Calculated properties

sapphire (aluminum(III) oxide), aluminum-site vacancy neighboring a silicon-for-aluminum substitution, q = +1, S = 3/2, approximately C3 symmetry; HSE06 hybrid DFT (remark: the ground state is unsure); net unpaired spin on all aluminum atoms combined: -0.04 electrons; net unpaired spin on all oxygen atoms combined: 3.04 electrons; net unpaired spin on all silicon atoms combined: 0.00 electrons